Computed values

reaction Pt(CH3)3(Cp)* → Pt(CH3)2(Cp)* + CH3* on Si-terminated PtSi(011) (axes b < a < c) precovered with 5.7 I per nm², surface cell area 1.58 nm² / RPBE//rev-vdW-DF2 (remark: the surface itself rearranges) / energy of the transition state relative to the gas-phase reactant 2.46 eV
gas-phase oxygen transfer Rh(C2H4)2(acac) + N2O → RhO(C2H4)2(acac) + N2, acac: acetylacetonate / ωB97M-V//ωB97X-D3(BJ) / Eckart tunneling factor at the highest transition state (100 °C, triplet path) 1.2 / Eckart tunneling factor at the highest transition state (200 °C, triplet path) 1.1 / Eckart tunneling factor at the highest transition state (300 °C, triplet path) 1.1 / Eckart tunneling factor at the highest transition state (400 °C, triplet path) 1.1
CCCH(O)O/Ir(100) / rev-vdW-DF2 (remark: this method missed its lab check) / formation energy (against CH4(g), H2O(g) and H2(g)) 4.75 eV
cubic Y2O3 [Ia-3, no. 206], Al_{Y}–Al_{Y} complex, charge -1, spin 1/2, on the Y site with 6 O at a mean 2.28 Å and the Y site with 6 O at a mean 2.28 Å, about C1 symmetry, nucleus: Al with 4 O at 1.81 to 1.89 Å, part of the defect, 6.27 Å from the atom with the most spin / r2SCAN on HSE06 geometries (remark: the isotropic part lacks core polarization) / isotropic ²⁷Al hyperfine coupling a 0.52 MHz / axial ²⁷Al hyperfine coupling b (A∥ = a + 2b) 0.05 MHz
gas-phase protolysis SiH(N(CH3)2)3 + HBr → SiBr(N(CH3)2)3 + H2 / transition-state theory with Eckart tunneling on ωB97M-V//ωB97X-D3(BJ) (remark: this method missed its lab check on rates) / log10 of the reaction probability per collision (100 °C, high-pressure limit) -17.5 / log10 of the reaction probability per collision (200 °C, high-pressure limit) -14.6 / log10 of the reaction probability per collision (300 °C, high-pressure limit) -12.7 / log10 of the reaction probability per collision (400 °C, high-pressure limit) -11.3
HfO2 [Pca21, no. 29], Ti_{Hf}–O_{i} complex, charge +1, spin 1/2, about C1 symmetry, nucleus: Hf with 7 O at 2.03 to 2.25 Å, 4.61 Å from the atom with the most spin / DD-PBE0 on HSE06 geometries (remark: this charge is never the stable one; the electron may be partly the host's own) / net spin on the atom (in its Voronoi cell) 0.001 electrons
amorphous Ga-Zn oxide (Ga:Zn = 2:1), O atom (bonded to 2 Ga and 1 Zn; 2.74 Å from the defect) at an O vacancy (charge 0; the missing O was bonded to 2 Ga and 1 Zn; nearest metals Ga at 1.5 Å, Ga at 1.6 Å, Zn at 1.6 Å, Zn at 3.7 Å and Ga at 3.8 Å) / HSE06 on r2SCAN geometries (remark: such values missed their lab check; a learned potential made the glass) / quadrupole coupling C_Q of ¹⁷O 4.19 MHz
the reaction Pt(CH3)* → Pt(CH2)* + H* on Pt(111) / optB88-vdW//rev-vdW-DF2 (remark: this method puts whole depositions too far uphill) / reaction energy (each species adsorbed separately) 0.11 eV
the reaction Al(N(CH3)2)3* → Al(N(CH3)2)2* + N(CH3)2* on Al/Ni-terminated NiAl(110) precovered with 3.7 PF3 per nm², 1.64 nm² cell / harmonic transition-state theory on RPBE//rev-vdW-DF2 (remark: the layer rearranges into a higher form than its reference, and a lower one may exist; may be too fast, as any rise to the separated fragments isn't counted; the reactant is unbound in this method, so this means little) / log10 of the forward rate constant in s⁻¹ (200 °C) 4.3 / log10 of the forward rate constant in s⁻¹ (300 °C) 5.8 / log10 of the forward rate constant in s⁻¹ (400 °C) 6.9
zinc blende ZnS, Al_{Zn}–V_{S} complex, charge -1, atom: S with 1 Al at 2.32 Å and 3 Zn at 2.33 to 2.38 Å, 2.3 Å from the defect / PBEsol ΔSCF on r2SCAN geometries (remark: such values missed their lab check, which had only other elements) / core-level S 2p binding-energy shift (relative to the perfect crystal) -0.24 eV
H-terminated Si0.5Ge0.5(100)-(2×1), one H per dimer atom, with added O at 6.5 nm⁻², recoil ejection of O from the surface, 12.02 eV primary knock-on atom O, 1.21 Å deeper than the outermost atom, 2 O–Si bonds to the slab, directed along the normal toward vacuum, 1.22 nm² cell, 0 K, one simulation / r2SCAN molecular dynamics / greatest force pulling the O back 6.41 eV/Å / rise of the O at the greatest force 0.89 Å / angle of its flight from the normal (as the O comes clear) 59 degrees / kinetic energy of its lateral motion (as the O comes clear) 0.67 eV / kinetic energy of the slab (as the O comes clear) 1.91 eV / largest displacement in the slab (as the O comes clear) 1.11 Å
diamond (C), point defect Cr_{C}, charge 0, spin 1, about Td symmetry, nucleus: C with 4 C at 1.52 to 1.55 Å, 3.92 Å from the atom with the most spin, mean of 12 alike / DFT-HSE06 / isotropic ¹³C hyperfine coupling a -0.70 MHz / axial ¹³C hyperfine coupling b (A∥ = a + 2b) 0.23 MHz / net spin on the atom (in its Voronoi cell) -0.002 electrons / net p spin on the atom (in its PAW sphere) -0.001 electrons
a shorted capacitor of wurtzite Al0.86B0.14N (0001) between Si-ended CoSi2(111) electrodes, 8 cation planes thick, ordered alloy with zigzag chains of the rarer cation, fluorite-type CoSi2 strained to fit the film, abrupt single-domain model / PBEsol on r2SCAN+rVV10 geometries (remark: the same calculation in HSE06 missed its lab check; the electrode is strained by up to 7.1%; an electrode reconstructed) / electron barrier (interface that the polarization points away from) 2.30 eV / electron barrier (interface that the polarization points toward) 2.54 eV / hole barrier (interface that the polarization points away from) 2.18 eV / hole barrier (interface that the polarization points toward) 1.94 eV
Ti2AlN [P63/mmc], Cd migration by the vacancy mechanism, on Al's site, paired with a vacancy of Al / optB86b-vdW on r2SCAN geometries (remark: the same calculation in r2SCAN missed its lab check) / activation energy of diffusion at a fixed vacancy concentration 0.67 eV
conversion of Al(CH3CH(CH2)CH3)3 and RuCl4 into Al(CH3CH(CH2)CH3)3Cl and RuCl3 (all adsorbed) on the aluminum-terminated (100) face of RuAl / harmonic transition-state theory on rev-vdW-DF2 (remark: this method missed its lab check on barriers; a lower minimum lies just before the saddle; further bonds break past the saddle) / log10 of the forward rate constant in s⁻¹ (200 °C, per site at unit coverages) 7.8 / log10 of the forward rate constant in s⁻¹ (300 °C, per site at unit coverages) 8.6 / log10 of the forward rate constant in s⁻¹ (400 °C, per site at unit coverages) 9.2
amorphous SiOCN (hydrogen content 11 at.%, cell composition Si40O40N18C10H14), reaction Si-C + HBr → Si-Br + H-C of one molecule with one Si-C bond, single typical site: bond length 1.84 Å, Si under attack with 1 O and 3 C neighbors, departing C with 2 H and 2 Si neighbors and angles to the bond of 105°, 109° and 114° / r2SCAN+rVV10 (remark: the glass is a bond-switching model) / computed gap of the cell at Γ (before the molecule comes) 4.68 eV / computed gap of the cell at Γ (with the molecule beside it, before it reacts) 4.67 eV / computed gap of the cell at Γ (in the product) 4.65 eV
gas-phase ligand exchange Rh(EtCp)(cod) + Al(CH3)3 → Rh(CH3)(cod) + Al(EtCp)(CH3)2, cod: 1,5-cyclooctadiene / ωB97X-D3(BJ) / transition-state entropy at 298 K and 1 bar (relative to the separated reactants, singlet path, step 1 of 2) -203.8 J/(mol K) / zero-point contribution to the transition-state enthalpy (relative to the separated reactants, singlet path, step 1 of 2) 5.6 kJ/mol
IrSi [Pnma], dissolved Fe, rich limits set by the pure elements or spontaneous vacancies, ignoring other compounds / RPBE on r2SCAN geometries (remark: not checked against measurements) / equilibrium activation energy of diffusion as an interstitial, from its most stable site (Ir-rich) 2.44 eV / equilibrium activation energy of diffusion as an interstitial, from its most stable site (Si-rich) 3.77 eV
Ni [Fm-3m, no. 225], self-supporting film (orientation (100), thickness 0.52 nm), 3 atomic layers thick, [001] transport direction, T = 300 K / RPBE on rescaled PBEsol geometries (remark: not checked against measurements) / ballistic conductance per width 11.2 G₀/nm / ballistic conductance per cross-sectional area 1.63 ×10¹⁵ S/m² / ratio to the bulk's ballistic conductance per area 0.924 / ratio to the bulk's conductivity (at the same constant relaxation time) 0.963 / share of the ballistic conductance in the majority spin channel 31 %
a-InGaO (In:Ga = 3:1), O atom (bonded to 2 In and 1 Ga; 3.74 Å from the defect) at an O vacancy holding one H (charge +1; as H on metal; the missing O was bonded to 2 In and 2 Ga; nearest metals Ga at 1.9 Å, In at 2.3 Å, Ga at 2.4 Å, In at 2.5 Å and Ga at 3.4 Å) / DFT-r2SCAN (remark: not checked against measurements; a learned potential made the glass; the structure isn't a minimum in HSE06; includes a lasting rearrangement of the glass; without the cell's charged background, about 0.2 eV higher per unit of positive charge; with the core hole its sign may differ) / initial-state O 1s binding-energy shift (relative to its element's mean in the defect-free film) 0.16 eV / initial-state O 1s binding-energy shift (relative to the same atom without the defect) 0.23 eV
rutile GeO2, vanadium incorporated on the germanium sublattice, total magnetic moment 1 μB for q = 0 and 2 μB for q = -1 / HISS (remark: such barriers missed their lab check, and real ones can be far lower) / classical capture barrier from the configuration-coordinate curves (electron capture at charge 0) 0.36 eV / Marcus capture barrier (electron capture at charge 0) 0.36 eV / classical capture barrier from the configuration-coordinate curves (hole capture at charge -1) 0.93 eV / Marcus capture barrier (hole capture at charge -1) 0.89 eV
hexagonal La2O3(0001) + 7.5 HBr/nm² (adsorbed on the bare surface), 1.20 nm² surface cell / r2SCAN+rVV10 (remark: a rebuilt layer, which a real surface needn't reach; from a provisional projection) / mean ICOHP of the intact back bonds to O before the modification (lifted surface La bonded to 4 Br of the added atoms) -2.80 eV / mean ICOHP of the intact back bonds to O after the modification (lifted surface La bonded to 4 Br of the added atoms) -4.41 eV
CuAu-I Ga0.5Al0.5As, point defect Co_{i}, chemically ordered alloy / DFT-HSE06 (remark: this charge state isn't settled) / distance from the Co atom to its nearest neighbour, Ga (charge +1) 2.55 Å
Re [P63/mmc, no. 194], self-supporting film (orientation (10-11), thickness 1.9 nm), 18-atomic-layer slab, Re-terminated on both sides with an unrelaxed first interlayer spacing of 0.35 Å / PBEsol + non-self-consistent spin-orbit coupling on rescaled r2SCAN geometries / density of states at the Fermi level 0.821 states/(eV atom)